With HSE06 hybrid DFT, we obtain for substitutional carbon on the oxygen site adjacent to substitutional nitrogen on the oxygen site in ordered Hf0.5Zr0.5O2 in #7 (polar orthorhombic phase, Hf and Zr in alternate (001) planes, charge 0, spin 1/2, on the O site with 2 Hf and 2 Zr at a mean 2.19 Å and the O site with 2 Hf and 2 Zr at a mean 2.19 Å, about C1 symmetry, nucleus: Zr with 6 O at 2.01 to 2.77 Å, 1 N at 2.17 Å and 1 C at 2.20 Å, 2.2 Å from the atom with the most spin) (remark: the isotropic part is numerically unsure by about 3 MHz; the isotropic part lacks core polarization) an isotropic ⁹¹Zr hyperfine coupling a of 8.66 MHz.
Calculations on substitutional carbon on the oxygen site adjacent to substitutional chlorine on the oxygen site in monoclinic zirconia in #14 (charge -2, spin 1/2, on the O site with 4 Zr at a mean 2.21 Å and the O site with 3 Zr at a mean 2.09 Å, about C1 symmetry, nucleus: Zr with 7 O at 2.06 to 2.29 Å, 5.55 Å from the atom with the most spin) with PBEsol on HSE06 geometries (remark: hardly checked against measurements for such a metal; much of the isotropic part may be the PAW potential's error; the isotropic part is numerically unsure by about 3 MHz; the orbital term is left out, and may be large; the isotropic part lacks core polarization) yield an isotropic ⁹¹Zr hyperfine coupling a of -6.25 MHz.
Calculations on Zr on Hf's site next to Zr on Hf's site in HfO2 in Pca21 (charge -1, spin 1/2, about C1 symmetry, nucleus: Zr with 7 O at 2.08 to 2.27 Å, part of the defect and with the most spin) with HSE06 hybrid DFT (remark: hardly checked against measurements for such a metal; much of the isotropic part may be the PAW potential's error; the isotropic part is numerically unsure by about 3 MHz; the electron may be partly the host's own; the orbital term is left out, and may be large; the isotropic part lacks core polarization) yield an isotropic ⁹¹Zr hyperfine coupling a of 44.3 MHz.
With PBEsol on HSE06 geometries, we obtain for Ca on Al's site next to Zr on Al's site in α-Al2O3 in R-3c (charge +2, spin 1, about C1 symmetry, nucleus: Zr with 6 O at 2.00 to 2.10 Å, part of the defect, 5.35 Å from the atom with the most spin) (remark: the isotropic part is numerically unsure by about 3 MHz; the isotropic part lacks core polarization) an isotropic ⁹¹Zr hyperfine coupling a of 0.28 MHz.